Calculated properties

Q: What does r2SCAN ΔSCF give for a vacancy of C next to interstitial H in 4H-SiC in P63mc (4H polytype, charge -1, on the C site with 4 Si at 1.89 Å, atom: Si with 3 C at 1.90 to 1.99 Å and 1 Si at 2.61 Å, 1.7 Å from the defect) (remark: such values missed their lab check; the frozen core may make Si's shifts 10 to 20% too large)?
A: The Si 2p XPS chemical shift vs. the equivalent site in the defect-free crystal is -0.78 eV, the Si 2p XPS chemical shift vs. the mean of all silicon sites in the defect-free crystal is -0.76 eV, the initial-state Si 2p binding-energy shift with respect to the corresponding site in the pristine crystal is -0.24 eV and the final-state relaxation contribution to the Si 2p BE shift from the perfect-lattice value at the same site is -0.54 eV.

Task: estimate the r2SCAN meta-GGA result for a freestanding 0.84-nm-thick (001)-oriented thin film of NiSi in Pnma (12-atomic-layer slab, Si-terminated on both sides, unrelaxed spacing of 0.59 Å to the subsurface Ni layer, ordered N adlayer of 5.9 atoms/nm² on the top surface) (remark: not checked against measurements).
Answer: adsorption energy per N atom relative to ½ N$_2$ (negative = bound, no ZPE) -0.15 eV

Task: estimate the r2SCAN+rVV10 result for orthorhombic Pca2₁ Hf$_{0.5}$Zr$_{0.5}$O$_2$ ((101) thin film under 0% biaxial strain, one quasirandom Hf$_{16}$Zr$_{16}$O$_{64}$ supercell).
Answer: cell volume per cation 33.49 Å^3, average anion off-centering along the polar direction, relative to the fluorite sites 0.288 angstrom and (σ$_{xx}$ + σ$_{yy}$)/2 with z along the plane normal, tensile positive 0.0 GPa

Q: What does rev-vdW-DF2 give for an ordered monolayer of the alkyne C8H6 (R-C≡CH → RCC* + ½ H2, R = phenyl) on bare Cu(111) (remark: not checked against measurements; a small difference, which magnifies errors)?
A: The incremental reaction energy per added molecule (3.64 → 4.55 nm⁻², negative if exothermic) is -1.1 eV and the incremental reaction energy per added molecule (4.55 → 5.21 nm⁻², negative if exothermic) is -0.4 eV.